tetragonal Zr3V3C5N (P4/mmm, no. 123) by r²SCAN+D3(BJ) (remark: doubtful) -> spin polarisation near the Fermi level 35.49 %
VRuIr2O8 (Immm) by hybrid DFT (HSE06) -> spin polarisation near the Fermi level 88.04 %, highest zone-centre vibration of the computed cell 764.1 cm⁻¹, largest spin moment on one atom 1.115 μB